formula, symmetry, case, functional, remark, top optical phonon [cm⁻¹], experimental value
Cd₄SSe₂Te, P3m1, -, SevenNet-0 (machine-learned potential), without LO-TO splitting, 246, -
ThPd2Si2, I4/mmm, -, SevenNet-l3i5 (machine-learned potential), without LO-TO splitting, 400, -
t-HfO₂, -, strained +1.5% in shear between [001] and [100], PET-OMat-S (machine-learned potential), without LO-TO splitting, 659, "unstrained HfO2 (monoclinic, P21/c): highest zone-centre phonon = 774 cm⁻¹ (highest Raman-active mode, Raman spectroscopy)"
Hf2Zr4CP5, P3m1, -, SevenNet-0 (machine-learned potential), without LO-TO splitting, 427, -
YAl₇N₈, Cmmm, -, SevenNet-0 (machine-learned potential), without LO-TO splitting, 876, -
ordered KCl₀.₅Br₀.₅, R3̄m, -, DFT (PBEsol), without LO-TO splitting, 150, -
MoZrN₂, P6̄m2, -, PET-OMAD-S (machine-learned potential), without LO-TO splitting, 590, -
Sn2GeSiO8, C2, -, MACE-MPA-0+D3(BJ) (machine-learned potential), without LO-TO splitting, 937, -
NbSi₄C₅, P3m1, -, DFT (PBE), without LO-TO splitting, 846, -
LaHg₂, P6/mmm, -, DFT (PBE), without LO-TO splitting, 109, -
L12 Ni₃Si, -, using the Ni₃Ge cell parameters, SevenNet-0 (machine-learned potential), without LO-TO splitting, 245, -
ordered Ta₀.₅Nb₀.₅N, P6̄m2, -, PET-OMAD-S (machine-learned potential), without LO-TO splitting, 664, -
Si₂CGe, I4̄2d, under biaxial strain of +2% in the (001) plane, DFT-LDA, without LO-TO splitting, 697, -
PbGeC₂, P4̄m2, using the PbSiC₂ cell parameters, DFT (PBEsol), without LO-TO splitting, 708, -
K4CuP2, R-3m, -, PET-OMat-S (machine-learned potential), without LO-TO splitting, 393, -
Pb₂CaMoO₆, Fm3̄m, -, DFT (PBEsol), without LO-TO splitting, 839, -
alpha-SnO, P4/nmm, -, optB86b-vdW, without LO-TO splitting, 449, -
antiperovskite Ca₃SnO, Pm3̄m, -, r2SCAN meta-GGA, without LO-TO splitting, 304, -
CoCu, R3̄m, -, MACE-MPA-0 (machine-learned potential), without LO-TO splitting, 251, -
Ba₆TiSiO₁₀, I4̄2m, -, MACE-MPA-0 (machine-learned potential), without LO-TO splitting, 836, -
YSc2InN4, P4mm, "-2.25% biaxial strain in the (001) plane, other dimensions held", DFT (PBEsol), without LO-TO splitting, 615, -
MoSi2-type OsAl₂, -, +1.6% biaxial (001) strain at constant perpendicular cell length, DFT (PBEsol), without LO-TO splitting, 453, -
RbLuAsI, R3m, -, MACE-MPA-0 (machine-learned potential), without LO-TO splitting, 159, -
VRu₂NiSi₂, Pmc2₁, -, SevenNet-0 (machine-learned potential), without LO-TO splitting, 348, -